First-principles data

* a free-standing (100) film of 8 cation layers cut from polar orthorhombic (Pca21) ZrO2, polar axis c, bare: r²SCAN+rVV10 (remark: not checked against measurements) effective CN in cation plane 1, numbered from the surface inward and averaged over both faces 4.8, effective CN in cation plane 2, numbered from the surface inward and averaged over both faces 6.1, effective CN in cation plane 3, numbered from the surface inward and averaged over both faces 6.5, effective CN in cation plane 4, numbered from the surface inward and averaged over both faces 6.6
* a free-standing (101) film of 8 cation layers cut from polar orthorhombic (Pca21) HfO2, polar axis c, with 1 H2O taken up on each face per 36 Å² cell: r²SCAN+rVV10 (remark: not checked against measurements; it may have no barrier to the lower form; only metastable) effective coordination number (ECN) in cation layer 1, counting from the positively polarised face 5.9, effective coordination number (ECN) in cation layer 2, counting from the positively polarised face 6.3, effective coordination number (ECN) in cation layer 3, counting from the positively polarised face 6.7, effective coordination number (ECN) in cation layer 4, counting from the positively polarised face 6.5, effective coordination number (ECN) in cation layer 5, counting from the positively polarised face 6.3, effective coordination number (ECN) in cation layer 6, counting from the positively polarised face 6.5